compound	system	theory	remark	result
amorphous Ga-Zn-O with Ga:Zn = 1:1	H that isn't a hydroxyl's at an O vacancy holding one H (charge 0; with one electron trapped on metals)	r²SCAN	not checked against measurements; a learned potential made the glass; such forms are almost never the stable ones; some sites may ionize in a larger cell	isotropic ¹H hyperfine coupling (mean over the 5 sites where it's bonded to 2 Zn) 30 MHz
freestanding HfO2 membrane with (011) faces and 8 cation layers, derived from the polar oIII polymorph (Pca2_1)	polar axis c, with 5 H2O taken up on each face per 37 Å² cell	r²SCAN on r²SCAN+rVV10 geometries	not checked against measurements; includes the effect of the field from its faces' net charge	slab energy in excess of the bulk crystal and free H2O at 0 K, divided by the total area of both surfaces -0.593 J m⁻²; E_rel w.r.t. monoclinic P21/c bulk and H2O(g) at 0 K -110.1 meV per cation
slab model of the monoclinic Hf0.5Zr0.5O2 (010) surface (P21/c, free-standing, 4 cation layers)	Hf and Zr in alternate planes, bare	PBEsol on r²SCAN+rVV10 geometries	not checked against measurements; the film left that phase as it relaxed, and what it became depends on the search	slab energy in excess of the bulk crystal divided by the total area of both surfaces 1.206 J m⁻²; relative energy with the bulk monoclinic (P21/c) phase set to zero 500.0 meV per cation; magnitude of the vacuum-level step across the film 0.00 eV
gaseous CoHF2	name: difluorohydridocobalt	ωB97M-V without VV10//ωB97X-D3(BJ)	not checked against measurements	static isotropic electronic polarizability α_iso 4.19 Å^3